Simulation summary

Cu$_2$SO$_4$ in Fddd by r²SCAN+SOC → intrinsic Seebeck coefficient at 900 K with DOS scattering -884 μV/K
tetragonal UP2S6 in P42/m, #84, at a temperature of 600 K by r²SCAN+rVV10 → lattice thermal conductivity along the a axis within a single 100 nm grain 0.72 W/m·K, lattice thermal conductivity along the b axis within a single 100 nm grain 0.72 W/m·K, intragrain lattice thermal conductivity along c for a grain size of 100 nm 1.0 W/m·K
BaCa$_6$O(PO$_4$)$_4$ in R$\bar{3}$m, p-type conduction by r²SCAN+SOC (remark: The holes are so heavy that they may hop rather than move in bands, which the calculation assumes) → thermoelectric power at room temperature and a carrier density of 1e+18 cm⁻³ 812 μV/K, thermoelectric power at room temperature and a carrier density of 1e+19 cm⁻³ 614 μV/K, thermoelectric power at room temperature and a carrier density of 1e+20 cm⁻³ 415 μV/K, thermoelectric power at room temperature and a carrier density of 1e+21 cm⁻³ 210 μV/K
BeP$_2$O$_6$ in P2$_1$/c by DFT-r2SCAN → maximum phonon wavenumber 1402 cm⁻¹, ω$_{LO}$,max at Γ 1402 cm⁻¹, average phonon frequency 588 cm⁻¹, Debye temperature from the mean phonon frequency 1127 K, maximum phonon gap 65 cm⁻¹, zero-point energy 109.3 meV/atom